| Crystal | Symmetry | System | Functional | Result | expt. |
|---|---|---|---|---|---|
| Y4Rh2Co2BC | #139 | - | GGA-PBEsol | unit cell dimension a 6.924 angstrom; lattice parameter c 7.195 angstrom; crystallographic density Dx 6.761 g/cc; average nearest-neighbor distance 2.289 angstrom; shortest Co nearest-neighbour distance 1.775 angstrom; longest Co bond length in the first coordination shell 1.822 angstrom | - |
| Sn3Zn2Te5 | R-3m | at 6 GPa | r²SCAN | unit cell dimension a 4.162 angstrom; lattice parameter c 51.68 angstrom; crystallographic density Dx 7.229 g/cc; average nearest-neighbor distance 2.939 angstrom; shortest Te nearest-neighbour distance 2.837 angstrom; longest Te bond length in the first coordination shell 3.044 angstrom | - |
| Hf4TiSe5Te5 | P3m1 | +0.75% uniaxial strain along [1-100] | r²SCAN+rVV10 | unit cell dimension a 3.837 angstrom; lattice parameter c 32.51 angstrom; crystallographic density Dx 7.222 g/cc; average nearest-neighbor distance 2.730 angstrom; shortest Se nearest-neighbour distance 2.570 angstrom; longest Se bond length in the first coordination shell 2.690 angstrom | - |
| SrAu2Ga2 | #129 | - | r²SCAN | unit cell dimension a 4.499 angstrom; lattice parameter c 10.55 angstrom; crystallographic density Dx 9.652 g/cc; average nearest-neighbor distance 2.766 angstrom | - |
| SnSi3 | P3m1 | - | r²SCAN | unit cell dimension a 4.024 angstrom; lattice parameter c 20.06 angstrom; crystallographic density Dx 3.594 g/cc; average nearest-neighbor distance 2.420 angstrom | - |
| CuCr5Se8 | #216 | - | GGA-PBEsol | unit cell dimension a 10.33 angstrom; crystallographic density Dx 5.753 g/cc; average nearest-neighbor distance 2.411 angstrom | - |
| Ti3InN2 | #194 | at 16 gigapascals | r²SCAN | unit cell dimension a 2.980 angstrom; lattice parameter c 18.41 angstrom; crystallographic density Dx 6.717 g/cc; average nearest-neighbor distance 2.185 angstrom; mean first-shell distance at the Ti site 2.071 angstrom | - |
| Ag4AlGa3Te8 | P1 | - | GGA-PBEsol | unit cell dimension a 7.483 angstrom; b-axis lattice constant 8.158 angstrom; lattice parameter c 8.311 angstrom; crystallographic density Dx 6.070 g/cc; average nearest-neighbor distance 2.664 angstrom | - |
| LaSc3As4Te4 | Pm | - | HSE | unit cell dimension a 7.373 angstrom; b-axis lattice constant 3.963 angstrom; lattice parameter c 9.758 angstrom; crystallographic density Dx 6.312 g/cc; average nearest-neighbor distance 2.830 angstrom; conventional-cell β 90.27 ° | - |
| rutile-type nickel(II) fluoride | - | - | r²SCAN | unit cell dimension a 4.644 angstrom; lattice parameter c 3.063 angstrom; crystallographic density Dx 4.861 g/cc; average nearest-neighbor distance 1.988 angstrom | a = 4.65, c = 3.083 Å (rutile), density = 4.7 g/cm³ (298 K) |
| ordered Hf1.5Ti0.5N | #38 | under biaxial strain of -0.5% in the (001) plane | r²SCAN | unit cell dimension a 3.177 angstrom; b-axis lattice constant 7.476 angstrom; lattice parameter c 7.293 angstrom; crystallographic density Dx 11.72 g/cc; average nearest-neighbor distance 2.160 angstrom; shortest Ti nearest-neighbour distance 2.107 angstrom | - |
| AuSi4Sb2 | #12 | - | r²SCAN | unit cell dimension a 13.85 angstrom; b-axis lattice constant 3.801 angstrom; lattice parameter c 6.319 angstrom; crystallographic density Dx 6.035 g/cc; average nearest-neighbor distance 2.501 angstrom; conventional-cell β 113.8 ° | - |
| Ta2Cr3C2N3 | #156 | under biaxial strain of -2.25% in the (0001) plane | r²SCAN | unit cell dimension a 2.761 angstrom; lattice parameter c 13.71 angstrom; crystallographic density Dx 10.72 g/cc; average nearest-neighbor distance 2.059 angstrom; shortest Ta nearest-neighbour distance 2.196 angstrom; longest Ta bond length in the first coordination shell 2.236 angstrom | - |
| C22H17N | #5 | at 2 gigapascals | HSE06+D3 | unit cell dimension a 10.63 angstrom; b-axis lattice constant 11.29 angstrom; lattice parameter c 5.708 angstrom; crystallographic density Dx 1.436 g/cc; average nearest-neighbor distance 1.125 angstrom; shortest H nearest-neighbour distance 1.077 angstrom | - |
| IrPt2PdSi4 | #6 | under biaxial strain of -1% in the (010) plane | r²SCAN | unit cell dimension a 5.453 angstrom; b-axis lattice constant 3.605 angstrom; lattice parameter c 5.965 angstrom; crystallographic density Dx 11.35 g/cc; average nearest-neighbor distance 2.408 angstrom; shortest Pt nearest-neighbour distance 2.404 angstrom | - |
| Ti2Rh | I4/mmm | - | r²SCAN | unit cell dimension a 3.053 angstrom; lattice parameter c 9.827 angstrom; crystallographic density Dx 7.204 g/cc; average nearest-neighbor distance 2.680 angstrom | a = 3.06, c = 9.81 Å (MoSi2 type, alloy with 30 at.% Rh); Ti2Rh (phase not stated): density = 6.76 g/cm³ |
| MoIr2Co | #40 | +2% uniaxial strain parallel to [100] | r²SCAN | unit cell dimension a 4.420 angstrom; b-axis lattice constant 9.384 angstrom; lattice parameter c 5.348 angstrom; crystallographic density Dx 16.15 g/cc; average nearest-neighbor distance 2.627 angstrom; shortest Mo nearest-neighbour distance 2.598 angstrom | - |
| InGa4P2N2Sb | #8 | - | r²SCAN | unit cell dimension a 12.48 angstrom; b-axis lattice constant 3.725 angstrom; lattice parameter c 9.244 angstrom; crystallographic density Dx 5.404 g/cc; average nearest-neighbor distance 2.135 angstrom; conventional-cell β 120.0 ° | - |
| RhSnTe | #14 | at 0.5 gigapascals | HSE | unit cell dimension a 6.668 angstrom; b-axis lattice constant 6.596 angstrom; lattice parameter c 6.758 angstrom; crystallographic density Dx 8.787 g/cc; average nearest-neighbor distance 2.613 angstrom; shortest Rh nearest-neighbour distance 2.593 angstrom | - |
| BeCd3S2Se2 | R3m | - | r²SCAN | unit cell dimension a 4.055 angstrom; lattice parameter c 40.90 angstrom; crystallographic density Dx 4.860 g/cc; average nearest-neighbor distance 2.432 angstrom | - |
| Fe2Co5Ni5 | #12 | under biaxial strain of +0.5% in the (010) plane | GGA-PBEsol | unit cell dimension a 10.44 angstrom; b-axis lattice constant 3.487 angstrom; lattice parameter c 7.779 angstrom; crystallographic density Dx 9.162 g/cc; average nearest-neighbor distance 2.441 angstrom; shortest Ni nearest-neighbour distance 2.436 angstrom | - |
| B2 cadmium oxide | - | at 6 gigapascals | r²SCAN | unit cell dimension a 2.865 angstrom; crystallographic density Dx 9.065 g/cc; average nearest-neighbor distance 2.481 angstrom; shortest Cd nearest-neighbour distance 2.481 angstrom; longest Cd bond length in the first coordination shell 2.481 angstrom; ΔV/V0 -3.538 % | CdO (rock-salt, Fm-3m) at ambient pressure: density = 8.2 g/cm³ |
| Sr3MoO6 | #14 | at 6 gigapascals | r²SCAN | unit cell dimension a 5.731 angstrom; b-axis lattice constant 5.998 angstrom; lattice parameter c 10.02 angstrom; crystallographic density Dx 5.354 g/cc; average nearest-neighbor distance 2.069 angstrom; shortest O nearest-neighbour distance 1.912 angstrom | - |
| Na2AgAuTe2 | #187 | - | r²SCAN | unit cell dimension a 4.702 angstrom; lattice parameter c 8.331 angstrom; crystallographic density Dx 6.308 g/cc; average nearest-neighbor distance 2.950 angstrom | - |
| BaSrCaFeO6 | #119 | - | r²SCAN | unit cell dimension a 5.755 angstrom; lattice parameter c 8.144 angstrom; crystallographic density Dx 5.133 g/cc; average nearest-neighbor distance 2.084 angstrom | - |
| Pt2Co5Ni3 | #156 | - | GGA-PBEsol | unit cell dimension a 2.576 angstrom; lattice parameter c 20.24 angstrom; crystallographic density Dx 12.29 g/cc; average nearest-neighbor distance 2.450 angstrom; shortest Pt nearest-neighbour distance 2.576 angstrom; longest Pt bond length in the first coordination shell 2.661 angstrom | - |
| Ti2FeIr2CuGa2 | #115 | under biaxial strain of -1.5% in the (001) plane | GGA-PBEsol | unit cell dimension a 4.236 angstrom; lattice parameter c 5.991 angstrom; crystallographic density Dx 11.41 g/cc; average nearest-neighbor distance 2.581 angstrom; shortest Ti nearest-neighbour distance 2.575 angstrom; longest Ti bond length in the first coordination shell 3.018 angstrom | - |
| C6H5BrN2 | P-1 | at 2 GPa | HSE06+D3 | unit cell dimension a 6.063 angstrom; b-axis lattice constant 7.397 angstrom; lattice parameter c 7.957 angstrom; crystallographic density Dx 2.008 g/cc; average nearest-neighbor distance 1.180 angstrom; shortest Br nearest-neighbour distance 2.078 angstrom | - |
| Tl4MnSnF12 | #166 | at 6 gigapascals | GGA-PBEsol | unit cell dimension a 5.709 angstrom; lattice parameter c 27.84 angstrom; crystallographic density Dx 7.730 g/cc; average nearest-neighbor distance 2.099 angstrom; shortest F nearest-neighbour distance 1.815 angstrom; longest F bond length in the first coordination shell 1.973 angstrom | - |
| Pt3Cu4 | #160 | under biaxial strain of +1% in the (0001) plane | r²SCAN | unit cell dimension a 2.720 angstrom; lattice parameter c 44.35 angstrom; crystallographic density Dx 14.72 g/cc; average nearest-neighbor distance 2.574 angstrom; shortest Pt nearest-neighbour distance 2.625 angstrom; longest Pt bond length in the first coordination shell 2.892 angstrom | - |
| GeSb2Te4 | R3m | - | r²SCAN+rVV10 | unit cell dimension a 4.227 angstrom; lattice parameter c 42.88 angstrom; crystallographic density Dx 6.205 g/cc; average nearest-neighbor distance 2.967 angstrom; shortest Ge nearest-neighbour distance 2.816 angstrom; longest Ge bond length in the first coordination shell 2.816 angstrom | GeSb2Te4 (stable, layered, R-3m): density = 6.467 g/cm³ (calculated from lattice parameters) |
| IrO3 (iridium trioxide) | #167 | - | r²SCAN | unit cell dimension a 4.826 angstrom; lattice parameter c 12.78 angstrom; crystallographic density Dx 9.282 g/cc; average nearest-neighbor distance 1.916 angstrom; shortest O nearest-neighbour distance 1.916 angstrom; longest O bond length in the first coordination shell 1.916 angstrom | - |